First-principles data

When NbBr2Cl2 in Immm, orthorhombic is calculated with strained cells' levels (r²SCAN, without spin-orbit coupling), the hole deformation potential is 1.2 eV.
We ran strained cells' levels (r²SCAN, without spin-orbit coupling) on Li2SnS3 in C2/c and found that its hole deformation potential is 1.5 eV.